Simulation summary

Q: What does WC give for cubic perovskite rubidium magnesium trifluoride?
A: The computed direct band gap is 7.282 eV.

Q: What does HSE06 give for monoclinic Na₄FeO₃ (space group Cc) (moments aligned ferromagnetically)?
A: The magnetization M is 0.50 μB/atom.

Task: estimate the PBE result for LiZnF3 (space group Cmcm) (at 8 GPa).
Answer: volume 9.7 A^3/atom

Q: What does RPBE give for tetragonal Fe₂CoPd (space group P4/mmm) ((001)-plane biaxial strain: -4.5%)?
A: The magnetization M is 1.89 μB/atom.

Task: estimate the LDA result for a sheet of SnPtS₄.
Answer: E_vac − E_VBM 6.30 eV

Q: What does PBEsol give for TiF3 (space group Pm-3m)?
A: The density of states within about 0.4 eV of the Fermi energy is 0.517 states/eV per atom, the degree of spin polarisation around EF is 90.49 % and the max. atomic spin moment ms is 0.703 μ_B.

Task: estimate the RPBE result for trigonal Mg₂STe (space group P3m1) ((0001)-plane biaxial strain: -1%).
Answer: computed direct band gap 1.575 eV

Q: What does HSEsol give for monoclinic Ti₃Si₃N₈ (space group Pm)?
A: The computed direct band gap is 3.144 eV.